Simulation summary

Q: What does LAK on r2SCAN geometries give for an In atom (bonded to 5 O; 3.88 Å from the defect) at an O vacancy (charge +2; the missing O was bonded to 2 Ga and 1 Zn; nearest metals Zn at 1.8 Å, Ga at 2.2 Å, Ga at 2.3 Å, Zn at 2.9 Å and Zn at 3.4 Å) in amorphous InGaZnO4 (remark: such values missed their lab check, which had only other elements; a learned potential made the glass)?
A: The quadrupole coupling constant C_Q of ¹¹⁵In is -153 MHz.

Q: What does LAK on r2SCAN geometries give for an In atom (bonded to 6 O at 2.13 to 2.43 Å) in amorphous phase of In-Ga-Zn-O with 10:1:1 cation stoichiometry (defect-free, quenched sample 2) (remark: such values missed their lab check, which had only other elements; a learned potential made the glass)?
A: The quadrupole coupling constant C_Q of ¹¹⁵In is 214 MHz.

Q: What does r²SCAN give for an In atom (bonded to 5 O at 2.07 to 2.34 Å) in amorphous In2O3 (defect-free, quenched sample 1) (remark: such values missed their lab check, which had only other elements; a learned potential made the glass)?
A: The quadrupole coupling constant C_Q of ¹¹⁵In is -149 MHz and the electric field gradient asymmetry parameter is 0.73.

Q: What does r²SCAN give for an In atom (bonded to 5 O; 2.85 Å from the defect) at interstitial H (charge +1; as a hydroxyl; nearest metals Zn at 2.4 Å, Zn at 2.5 Å, Zn at 2.6 Å, In at 2.7 Å and Zn at 2.8 Å) in a-In-Zn-O (cation ratio In:Zn = 1:3) (remark: such values missed their lab check, which had only other elements; a learned potential made the glass; includes a lasting rearrangement of the glass)?
A: The quadrupole coupling constant C_Q of ¹¹⁵In is -243 MHz and the electric field gradient asymmetry parameter is 0.33.